First-principles data

harmonic transition-state theory on r2SCAN+rVV10//rev-vdW-DF2 gives the conversion of adsorbed Ru(C2H5)Cl(CO)3 and adsorbed hydrogen into adsorbed RuCl(CO)3 and adsorbed C2H6 on Ru(0001) (remark: the same calculation in rev-vdW-DF2 missed its lab check on barriers; a ligand is bound by another atom than usual) a lg(kf/s⁻¹) at 200 °C, site-normalised, unit coverages of -0.3, a lg(kf/s⁻¹) at 300 °C, site-normalised, unit coverages of 2.1 and a lg(kf/s⁻¹) at 400 °C, site-normalised, unit coverages of 3.8. harmonic transition-state theory on rev-vdW-DF2 gives the dissociation step *CHC(O)CCHCHC → *CCHCHCCO + *CH on the (211) facet of Rh (remark: this method missed its lab check on barriers) a log10(kf/s⁻¹) at 200 °C of 4.4, a log10(kf/s⁻¹) at 300 °C of 6.1, a log10(kf/s⁻¹) at 400 °C of 7.2 and a common logarithm of the rate constant of the back reaction in s⁻¹ per site, at 300 °C and unit coverages of 2.9. harmonic transition-state theory on rev-vdW-DF2 gives the reaction CHCCHC* → CHCCH* + C* on Ir(111) (remark: this method missed its lab check on barriers) a log10(kf/s⁻¹) at 200 °C of -2.9, a log10(kf/s⁻¹) at 300 °C of -0.1, a log10(kf/s⁻¹) at 400 °C of 1.9 and a common logarithm of the rate constant of the back reaction in s⁻¹ per site, at 300 °C and unit coverages of 0.7. harmonic transition-state theory on rev-vdW-DF2 predicts that SiH2Cl* → SiH2* + Cl* on W(110) (remark: this method missed its lab check on barriers) has a log10(kf/s⁻¹) at 200 °C of 9.6, a log10(kf/s⁻¹) at 300 °C of 10.2, a log10(kf/s⁻¹) at 400 °C of 10.6 and a common logarithm of the rate constant of the back reaction in s⁻¹ per site, at 300 °C and unit coverages of 2.8. harmonic transition-state theory on r2SCAN+rVV10//rev-vdW-DF2 gives the reaction HF* → F* + H* on Mo(110) precovered with 10.7 F per nm² (1.12 nm² cell) (remark: the same calculation in rev-vdW-DF2 missed its lab check on clean surfaces' barriers; an adsorbed state may be short-lived; the layer has a lower arrangement that the search missed; the layer rearranges into a higher form than its reference, and a lower one may exist) a log10(kf/s⁻¹) at 200 °C of 9.6, a log10(kf/s⁻¹) at 300 °C of 10.3 and a log10(kf/s⁻¹) at 400 °C of 10.8. harmonic transition-state theory on rev-vdW-DF2 predicts that the splitting of adsorbed C2H2 into adsorbed CHC and one hydrogen adatom on the Al-terminated (001) face of theta-phase CuAl2 precovered with oxygen at an areal density of 13.7 atoms/nm² (slab area 1.46 × 10⁻¹⁴ cm² per cell) (remark: this method missed its lab check on clean surfaces' barriers; the surface itself rearranges; the layer rearranges into a lower form than its reference; an adsorbed state may be short-lived; the layer has a lower arrangement that the search missed; counts from the reactant's rearranged layer; may include a further rebuilding of the surface) has a log10(kf/s⁻¹) at 200 °C of -6.9, a log10(kf/s⁻¹) at 300 °C of -3.3 and a log10(kf/s⁻¹) at 400 °C of -0.8. harmonic transition-state theory on r2SCAN+rVV10//rev-vdW-DF2 predicts that ScBr* + H* → Sc* + HBr* on Al3Sc(111) (mixed Al/Sc termination) (remark: the same calculation in rev-vdW-DF2 missed its lab check on barriers; no saddle, and the path may rise further) has a lg(kf/s⁻¹) at 200 °C, site-normalised, unit coverages of -20.8, a lg(kf/s⁻¹) at 300 °C, site-normalised, unit coverages of -14.6, a lg(kf/s⁻¹) at 400 °C, site-normalised, unit coverages of -10.3 and a common logarithm of the rate constant of the back reaction in s⁻¹ per site, at 300 °C and unit coverages of 11.0. harmonic transition-state theory on optB88-vdW//rev-vdW-DF2 gives fluorine abstraction from adsorbed Al(CH3CH(CH2)CH3)2F by the aluminum-terminated (110) face of gamma-TiAl to leave Al(CH3CH(CH2)CH3)2 and F on the surface (remark: the same calculation in rev-vdW-DF2 missed its lab check on barriers) a log10(kf/s⁻¹) at 200 °C of 6.8, a log10(kf/s⁻¹) at 300 °C of 7.9, a log10(kf/s⁻¹) at 400 °C of 8.7, a common logarithm of the rate constant of the back reaction in s⁻¹ per site, at 300 °C and unit coverages of 11.2 and a base-10 logarithm of the reactive sticking coefficient at 300 °C of 0.0. harmonic transition-state theory on RPBE//rev-vdW-DF2 gives H loss from CH3C(CH)N* to give CH2C(CH)N* and H* on the Si-terminated (10-11) facet of hexagonal-phase MoSi2 a log10(kf/s⁻¹) at 200 °C of 2.8, a log10(kf/s⁻¹) at 300 °C of 4.5, a log10(kf/s⁻¹) at 400 °C of 5.8 and a common logarithm of the rate constant of the back reaction in s⁻¹ per site, at 300 °C and unit coverages of 7.3. harmonic transition-state theory on RPBE//rev-vdW-DF2 gives Ru(PF3)4* dissociation to Ru(PF3)3* + PF3* on RuAl(100)-Al a log10(kf/s⁻¹) at 200 °C of 1.5, a log10(kf/s⁻¹) at 300 °C of 3.6 and a log10(kf/s⁻¹) at 400 °C of 5.0. harmonic transition-state theory on RPBE//rev-vdW-DF2 gives the reaction Ta((CH3)3CN)(N(CH3)2)* → Ta((CH3)3CN)* + N(CH3)2* on N-terminated ε-TaN(10-11) (remark: only an estimate, as no saddle converged) a log10(kf/s⁻¹) at 200 °C of 7.5, a log10(kf/s⁻¹) at 300 °C of 8.5, a log10(kf/s⁻¹) at 400 °C of 9.1 and a common logarithm of the rate constant of the back reaction in s⁻¹ per site, at 300 °C and unit coverages of 11.5. harmonic transition-state theory on rev-vdW-DF2 gives the reaction cyclo[CH2CH2CH2CHCHCH]* → chd* + H* on Ru/Si-terminated CsCl-type RuSi(110) (chd: 1,3-cyclohexadiene) (remark: this method missed its lab check on barriers) a log10(kf/s⁻¹) at 200 °C of 6.4, a log10(kf/s⁻¹) at 300 °C of 7.5, a log10(kf/s⁻¹) at 400 °C of 8.4 and a common logarithm of the rate constant of the back reaction in s⁻¹ per site, at 300 °C and unit coverages of 6.0. harmonic transition-state theory on r2SCAN+rVV10//rev-vdW-DF2 gives *SiHF → *SiH + *F on C54-TiSi2(111) (Si-terminated) (remark: the same calculation in rev-vdW-DF2 missed its lab check on barriers; the surface itself rearranges) a log10(kf/s⁻¹) at 200 °C of 2.5, a log10(kf/s⁻¹) at 300 °C of 4.2, a log10(kf/s⁻¹) at 400 °C of 5.4 and a common logarithm of the rate constant of the back reaction in s⁻¹ per site, at 300 °C and unit coverages of 7.9. harmonic transition-state theory on optB88-vdW//rev-vdW-DF2 gives SiN(CH3)2* + H* → HN(CH3)2* + Si* on an Si-terminated CoSi2(111) slab (remark: the same calculation in rev-vdW-DF2 missed its lab check on barriers) a lg(kf/s⁻¹) at 200 °C, site-normalised, unit coverages of 2.8, a lg(kf/s⁻¹) at 300 °C, site-normalised, unit coverages of 4.7, a lg(kf/s⁻¹) at 400 °C, site-normalised, unit coverages of 6.0 and a common logarithm of the rate constant of the back reaction in s⁻¹ per site, at 300 °C and unit coverages of 6.6. harmonic transition-state theory on rev-vdW-DF2 predicts that the reaction Zn(C2H5)(dmap)* → Zn(dmap)* + C2H5* on Ni(111) (dmap: 1-dimethylamino-2-propoxide) (remark: this method missed its lab check on barriers) has a log10(kf/s⁻¹) at 200 °C of 9.3, a log10(kf/s⁻¹) at 300 °C of 9.8, a log10(kf/s⁻¹) at 400 °C of 10.2, a common logarithm of the rate constant of the back reaction in s⁻¹ per site, at 300 °C and unit coverages of 7.7 and a base-10 logarithm of the reactive sticking coefficient at 300 °C of 0.0. harmonic transition-state theory on optB88-vdW//rev-vdW-DF2 gives CH3CH(O)CH2N(CH2)CH2* → CH3CH(O)CH2NCH2* + CH2* over Ni-terminated δ-Ni2Si (100) (b < a < c) (remark: the same calculation in rev-vdW-DF2 missed its lab check on barriers) a log10(kf/s⁻¹) at 200 °C of 0.0, a log10(kf/s⁻¹) at 300 °C of 2.4, a log10(kf/s⁻¹) at 400 °C of 4.0 and a common logarithm of the rate constant of the back reaction in s⁻¹ per site, at 300 °C and unit coverages of 2.3.